{"formula": "chromium oxytrifluoride (CrOF3)", "sg": "P4_1", "xc": "r²SCAN+U", "highest zone-centre vibrational wavenumber excluding the longitudinal-optical (LO) shift [cm^-1]": 1088, "relative contribution of the strongest band to the total infrared intensity [%]": 27, "IR intensity of the strongest mode [km/mol per formula unit]": 484, "summed intensity of all IR-active modes per unit volume [km/mol per Å³]": 30.05, "frequency ω of the phonon with the highest infrared intensity [cm^-1]": 617}
{"formula": "platinum telluride Pt2Te3", "sg": "R-3m", "xc": "DFT (r2SCAN)", "net transport spin polarization along the majority-spin direction [%]": 0.00, "min. plasma freq. over all directions [eV]": 2.44, "largest principal value of the plasma frequency tensor [eV]": 4.15, "ρλ product [10⁻¹⁶ Ω m²]": 26.3, "(ρλ)_min (best transport axis) [10⁻¹⁶ Ω m²]": 20.6, "ρ0λ along the worst transport axis [10⁻¹⁶ Ω m²]": 58.8}
{"formula": "double perovskite Sr2ScNbO6", "sg": "P2_1/c", "xc": "DFT (r2SCAN)", "electronic contribution to the dielectric constant from r2SCAN": 4.51}
{"formula": "Ti2CoAl8 intermetallic", "sg": "P4/mmm", "xc": "r²SCAN, from the Fermi surface", "mean intraband plasma frequency [eV]": 4.10}
{"formula": "InGa3N4", "sg": "Cm", "xc": "hybrid DFT (HSE06)", "V/N [A^3/atom]": 12.3}
{"formula": "antimony(III) selenide (Sb2Se3)", "sg": "R-3m", "xc": "Boltzmann equation in r²SCAN+rVV10", "mean phonon Γ/ω at 300 K (r2SCAN BTE) [%]": 11.10}
{"formula": "LaAl3(BO3)4", "sg": "R32", "xc": "r²SCAN+U", "bulk modulus B0 [GPa]": 196}
{"formula": "nickel gallium sulfide Ni2GaS3", "sg": "Cc", "case": "(100) facet, no spin", "xc": "DFT (PBEsol)", "surface energy per unit area [J/m^2]": 0.47}
{"formula": "B27 YCu", "xc": "G₀W₀@r²SCAN", "hot-electron lifetime at 2 eV (G0W0) [fs]": 2.97, "single-shot GW inelastic MFP of excited electrons at 2 eV [nm]": 1.1, "single-shot GW inelastic MFP of excited electrons at 5 eV [nm]": 0.3, "G0W0 hole lifetime at 2 eV [fs]": 4.0, "G0W0 hole inelastic mean free path at 2 eV [nm]": 1.2}
{"formula": "Na4Ca2MgGe2N6", "sg": "C2/m", "xc": "hybrid DFT (HSE06)", "theoretical bandgap energy [eV]": 2.87}
{"formula": "MnCu4In", "sg": "P63mc", "xc": "r²SCAN, with independent particles", "film extinction coefficient at 365 nm": 2.66, "Re(ñ) of the film at 365 nm": 1.74}
{"formula": "NaMg2F5", "sg": "Cmcm", "xc": "DFT (r2SCAN)", "formation energy from the elements [eV/atom]": -3.56}